When Sn on Ga's site with added H (charge +2; 3.1 Å into the amorphous InGaZnO4 from the interface; nearest its centre are O at 1.0 Å, H at 1.4 Å and Sn at 1.4 Å) in a stack of amorphous SiO2 on amorphous InGaZnO4 is calculated with PBEsol on HSE06 geometries (remark: atoms' shifts narrowly missed their lab check; one small model of the interface), the initial-state O 1s XPS shift produced by the defect at a single atomic site 3.7 Å from its center is 0.40 eV, the initial-state In 3d XPS shift produced by the defect at a single atomic site 4.1 Å from its center is 0.57 eV, the initial-state O 1s XPS shift produced by the defect at a single atomic site 4.1 Å from its center is 0.51 eV and the initial-state O 1s XPS shift produced by the defect at a single atomic site 4.3 Å from its center is 0.58 eV.